According to PET-MAD-S 1.6 (machine-learned potential), Nb4N5 (space group I4/m, No. 87) (-3% biaxial strain in the (100) plane) has a ΔE vs. the undeformed cell of 37.02 meV/atom and an average of the two in-plane principal stresses (tension taken as positive) of -18.38 GPa.
At the PET-MAD-S 1.6 (machine-learned potential) level, SiGe5N8 (space group I-4) (+0.75% biaxial strain in the (001) plane) shows a ΔE vs. the undeformed cell of 1.113 meV/atom and an average of the two in-plane principal stresses (tension taken as positive) of 2.172 GPa.
According to MACE-MPA-0 (machine-learned potential), PdNiSi2 (space group P2_1/m, No. 11) (-1% biaxial strain in the (001) plane) has a ΔE vs. the undeformed cell of 1.887 meV/atom and an average of the two in-plane principal stresses (tension taken as positive) of -2.297 GPa.
At the GGA-PBE level, sphalerite ZnTe (-1% biaxial strain in the (111) plane) shows a ΔE vs. the undeformed cell of 1.885 meV/atom and an average of the two in-plane principal stresses (tension taken as positive) of -0.957 GPa.
According to Stillinger-Weber (force field), ordered ZnS0.625Se0.375 (space group P3m1, No. 156) (-2% biaxial strain in the (0001) plane) has a ΔE vs. the undeformed cell of 7.296 meV/atom and an average of the two in-plane principal stresses (tension taken as positive) of -2.955 GPa.
At the GFN1-xTB (tight binding) level, ordered Si0.5Sn0.5 (space group R3m, No. 160) (+3.6% shear strain between [1-100] and [11-20]) shows a ΔE vs. the undeformed cell of 2.081 meV/atom and a shear stress component of 0.720 GPa.
At the GGA-PBE level, Ni2AlSb (space group P4mm, No. 99) (-1.5% biaxial strain in the (100) plane) (remark: doubtful) shows a ΔE vs. the undeformed cell of 2.618 meV/atom.
At the GFN1-xTB (tight binding) level, ordered Ga0.75Al0.25As (space group R3m, No. 160) (+2% uniaxial strain along [1-100]) shows a ΔE vs. the undeformed cell of 2.231 meV/atom and a σ (uniaxial, tension positive) of 1.539 GPa.
At the PET-OMAD-S (machine-learned potential) level, Pb3SnTe4 (space group P4/mmm, No. 123) (+1.2% biaxial strain in the (001) plane) shows a ΔE vs. the undeformed cell of 3.373 meV/atom and an average of the two in-plane principal stresses (tension taken as positive) of 1.304 GPa.
According to MACE-MPA-0 (machine-learned potential), ordered Ge1.5Si1.5N4 (space group Pm, No. 6) (+1.5% biaxial strain in the (001) plane, other dimensions held) has a ΔE vs. the undeformed cell of 7.346 meV/atom and an average of the two in-plane principal stresses (tension taken as positive) of 6.536 GPa.
According to Tersoff (force field), ordered Si0.5Ge0.5 (space group Pm, No. 6) (+2% biaxial strain in the (001) plane) has a ΔE vs. the undeformed cell of 10.20 meV/atom and an average of the two in-plane principal stresses (tension taken as positive) of 3.738 GPa.
According to GFN1-xTB (tight binding), PtNi3Si4 (space group Pm, No. 6) (+0.75% biaxial strain in the (001) plane) (remark: doubtful: it relaxed to a cell whose proportions differ from the given one's by over 8%) has a ΔE vs. the undeformed cell of 0.387 meV/atom and an average of the two in-plane principal stresses (tension taken as positive) of 0.708 GPa.
At the GGA-PBEsol level, LiCo2GaO4 (space group C2/m, No. 12) (+2% biaxial strain in the (001) plane) shows a ΔE vs. the undeformed cell of 4.359 meV/atom and an average of the two in-plane principal stresses (tension taken as positive) of 3.620 GPa.
At the PET-OMat-S (machine-learned potential) level, Li3SrAlTe4 (space group P-43m, No. 215) (-2% biaxial strain in the (001) plane) shows a ΔE vs. the undeformed cell of 3.959 meV/atom and an average of the two in-plane principal stresses (tension taken as positive) of -1.004 GPa.
According to GGA-PBE, an atomically thin sheet of Al2NCl (+1.5% biaxial strain in its plane) has a ΔE vs. the undeformed cell of 2.619 meV/atom and an average in-plane stress (tensile positive) of 0.820 N/m.
At the GGA-PBE level, ordered W0.75Mo0.25O3 (space group Pmm2, No. 25) (+2.4% uniaxial strain along [010], other dimensions held) shows a ΔE vs. the undeformed cell of 7.604 meV/atom and a σ (uniaxial, tension positive) of 7.400 GPa.
At the PET-OMat-S (machine-learned potential) level, Rb2SrPbBr6 (space group P2_1/c, No. 14) (-2.4% uniaxial strain along [100]) shows a ΔE vs. the undeformed cell of 1.672 meV/atom and a σ (uniaxial, tension positive) of -0.553 GPa.
At the MACE-MPA-0 (machine-learned potential) level, CdInAlO4 (space group R3m) (-0.5% uniaxial strain along [0001]) shows a ΔE vs. the undeformed cell of 0.194 meV/atom and a σ (uniaxial, tension positive) of -0.982 GPa.
According to PET-OMat-S (machine-learned potential), VSn2 (space group P6_422, No. 181) (+2.4% uniaxial strain along [0001]) has a ΔE vs. the undeformed cell of 4.397 meV/atom and a σ (uniaxial, tension positive) of 3.026 GPa.
According to PET-OMat-S (machine-learned potential), Ba3AsPO8 (space group R3m) (+3% uniaxial strain along [0001]) has a ΔE vs. the undeformed cell of 4.204 meV/atom and a σ (uniaxial, tension positive) of 2.690 GPa.
According to GFN1-xTB (tight binding), zinc-blende GaAs (+1.6% uniaxial strain along [110]) has a ΔE vs. the undeformed cell of 1.379 meV/atom and a σ (uniaxial, tension positive) of 1.158 GPa.
According to PET-OMat-S+D3(BJ) (machine-learned potential), monoclinic MgWO4 (+1.6% biaxial strain in the (100) plane, other dimensions held) has a ΔE vs. the undeformed cell of 5.946 meV/atom and an average of the two in-plane principal stresses (tension taken as positive) of 5.123 GPa.
According to MACE-MPA-0 (machine-learned potential), Li4NbCu3O8 (space group C2/m, No. 12) (+4.5% biaxial strain in the (001) plane, other dimensions held) has a ΔE vs. the undeformed cell of 26.67 meV/atom and an average of the two in-plane principal stresses (tension taken as positive) of 8.704 GPa.
At the MACE-MPA-0 (machine-learned potential) level, rhodochrosite (MnCO3) (space group R-3c, No. 167) (-1.5% biaxial strain in the (10-10) plane, other dimensions held) shows a ΔE vs. the undeformed cell of 3.396 meV/atom and an average of the two in-plane principal stresses (tension taken as positive) of -3.385 GPa.
At the DFT-LDA level, rock-salt NaI (+2.4% biaxial strain in the (110) plane) shows a ΔE vs. the undeformed cell of 4.083 meV/atom and an average of the two in-plane principal stresses (tension taken as positive) of 0.865 GPa.
According to MACE-MPA-0 (machine-learned potential), RuCo6Ni (space group Pm, No. 6) (-0.75% uniaxial strain along [001]) has a ΔE vs. the undeformed cell of 0.688 meV/atom and a σ (uniaxial, tension positive) of -2.587 GPa.
At the MACE-MPA-0 (machine-learned potential) level, ordered In0.6Ga0.4Sb (space group R3m, No. 160) (-0.75% biaxial strain in the (0001) plane) shows a ΔE vs. the undeformed cell of 1.093 meV/atom and an average of the two in-plane principal stresses (tension taken as positive) of -0.701 GPa.
According to rigid-ion Morse (force field), ZrGeSi2O8 (space group C2/m, No. 12) (+1.6% biaxial strain in the (001) plane) has a ΔE vs. the undeformed cell of 6.992 meV/atom and an average of the two in-plane principal stresses (tension taken as positive) of 7.102 GPa.
According to SevenNet-l3i5 (machine-learned potential), ordered AlAs0.5Sb0.5 (space group P-4m2, No. 115) (-1% uniaxial strain along [100]) has a ΔE vs. the undeformed cell of 0.503 meV/atom and a σ (uniaxial, tension positive) of -0.613 GPa.
At the PET-OMAD-S+D3(BJ) (machine-learned potential) level, MgTe (space group Fm-3m) (-2% uniaxial strain along [111]) shows a ΔE vs. the undeformed cell of 2.173 meV/atom and a σ (uniaxial, tension positive) of -1.436 GPa.
At the rev-vdW-DF2 level, CaF2 (space group Fm-3m) (-1.2% biaxial strain in the (001) plane) shows a ΔE vs. the undeformed cell of 1.964 meV/atom and an average of the two in-plane principal stresses (tension taken as positive) of -2.232 GPa.
According to PET-OMAD-S (machine-learned potential), ordered NbAs0.25P0.75 (space group C2, No. 5) (+1% uniaxial strain along [010]) has a ΔE vs. the undeformed cell of 0.769 meV/atom and a σ (uniaxial, tension positive) of 1.536 GPa.